Simulation summary

## Ti3Co2Cu(110) [P4/mmm], film thickness 4.2 Å
DFT-PBEsol results
E_surf: 1.89 J m-2

## LaRhAsF(101) [P4/nmm], film thickness 3.6 Å
DFT-PBEsol results
WF: 3.68 eV

## α-WC, Au substitutional on W (Au_W), 1 in every 18 substituted
hybrid DFT (HSE06) results
substitution energy E_sub: 6.44 eV

## ScCuSe2 [P3m1], (11-20) surface, 3.9 Å film
DFT-PBEsol results
E_surf: 0.47 J m-2

## MgOsO4 [Cmmm]
HSE12+SOC results
remark: doubtful
effective mass of electrons: 6.37 m₀

## Hf2CBi(11-20) [P63/mmc], film thickness 3.4 Å
DFT-PBEsol results
E_surf: 1.53 J m-2

## ScPS4, neutral vacancy on the S sublattice (V_S) (site 2 of 4) in a sheet, 36-site supercell, all Δμ = 0 relative to the elemental phases
DFT (r2SCAN) results
formation energy: 1.35 eV

## La8Ag2Al [C2/m]
DFT (r2SCAN) results
atomic volume: 32.0 Å³/atom

## NbPd7 [I4/mmm]
vdW-DF3-opt1 results
electronic density of states near the Fermi level (within about 0.2 eV): 0.531 states/eV per atom

## Ta5Se2, two-dimensional structure
DFT (r2SCAN) results
electronic density of states near the Fermi level (within about 0.4 eV): 0.594 states/eV per atom

## PdAuSnSb [P3m1]
DFT-PBEsol results
C13: 74.79 GPa
C33: 188.1 GPa
C44: 33.65 GPa
Poisson's ratio (Voigt–Reuss–Hill average): 0.370
aggregate compressional wave velocity V_P: 3.711 km/s
transverse elastic wave velocity in the polycrystal: 1.684 km/s

## HfCoP [Pnma], neutral Hf-on-Co antisite defect (Hf_Co), 24 atoms per supercell
SOGGA results
remark: doubtful: the moment doesn't fit the electron count, so bands are partly filled on this k-mesh
total magnetization of the cell: 0.582 Bohr magnetons
largest local magnetic moment (spin contribution): 0.131 Bohr magnetons